Calculations on Au_Si in 4H-silicon carbide (No. 186) (h configuration on the Si sublattice, M(q = -2) = 1 μ_B, M(q = -3) = 0 μ_B) with HISS (remark: this method missed its lab check) yield a transition level above valence band (-2/-3) of 2.99 eV and a transition level below conduction band (-2/-3) of 0.69 eV. With r2SCAN+rVV10, we obtain for Mo_ad on free-standing ML 2H-WSe₂ (remark: the same atoms are lower as another defect; such values missed their lab check) a transition level above valence band (+1/0) of 0.67 eV, a transition level below conduction band (+1/0) of 1.04 eV and a transition level relative to the vacuum level (+1/0) of -4.68 eV. Calculations on Mn_Ge in zinc-blende Ge₀.₅Si₀.₅ with r2SCAN with HSE06 band edges (remark: less sure for a partly filled d or f shell; a charge may not be stable; this method missed its lab check) yield a transition level above valence band (+1/0) of 0.04 eV, a transition level below conduction band (+1/0) of 1.05 eV, a transition level above valence band (-1/-2) of 1.02 eV and a transition level below conduction band (-1/-2) of 0.07 eV. With rev-vdW-DF2, we obtain for Nb_Pt defect in a free-standing 1T-PtSe₂ monolayer (remark: such values missed their lab check) a transition level above valence band (+1/0) of 0.60 eV, a transition level below conduction band (+1/0) of 0.70 eV, a transition level relative to the vacuum level (+1/0) of -5.26 eV, a transition level above valence band (0/-1) of 1.51 eV, a transition level below conduction band (0/-1) of -0.21 eV and a transition level relative to the vacuum level (0/-1) of -4.35 eV. With DD-r2SCAN, we obtain for Ti_Hf in orthorhombic hafnium dioxide (No. 29) (total spin moment of 1 μB in the +1 charge state and 0 μB in the 0 charge state) (remark: the same atoms are lower as another defect; the host itself traps this carrier about as well) a transition level above valence band (+1/0) of 0.92 eV and a transition level below conduction band (+1/0) of 5.95 eV. With DD-RSH-CAM, we obtain for Rh_Al in α-aluminium oxide (No. 167) (remark: less sure for a partly filled d or f shell; the host's gap may be too wide) a transition level above valence band (-2/-4) of 9.35 eV and a transition level below conduction band (-2/-4) of 0.63 eV. With HSE06, we obtain for O substituting for an inner N atom in freestanding single-layer MoSi₂N₄ (remark: depends on the cell's size; the carrier is lower when delocalised; such values missed their lab check) a transition level above valence band (0/-1) of 2.69 eV, a transition level below conduction band (0/-1) of -0.41 eV and a transition level relative to the vacuum level (0/-1) of -3.10 eV. With dielectric-dependent range-separated hybrid r2SCAN, we obtain for Sn_ad on free-standing ML 2H-MoTe₂ (remark: such values missed their lab check) a transition level above valence band (+2/+1) of 0.12 eV, a transition level below conduction band (+2/+1) of 1.79 eV, a transition level relative to the vacuum level (+2/+1) of -5.28 eV, a transition level above valence band (+1/0) of 0.77 eV, a transition level below conduction band (+1/0) of 1.13 eV and a transition level relative to the vacuum level (+1/0) of -4.62 eV.